When MoO2Cl2 adsorbed on a full inhibitor layer of pivalic acid (bound by tBuCOOH + OH* → C5H9O2* + H2O; 2.8 per nm²) on amorphous SiO2 with 4.1 OH per nm² (1.45 nm² cell) is calculated with transition-state theory on r²SCAN+rVV10 (remark: not checked against measurements; one patch of a glass that a learned potential made; the slab has a lower form; with estimated vibrations), the activation energy for molecular desorption from the Arrhenius equation at 400 °C is 0.63 eV, the lg(A/s⁻¹) for desorption of the undissociated molecule, T = 400 °C is 17.7, the 250 °C rate constant for desorption as the intact molecule, as log10(k/s⁻¹) is 11.6 and the 400 °C rate constant for desorption as the intact molecule, as log10(k/s⁻¹) is 13.0.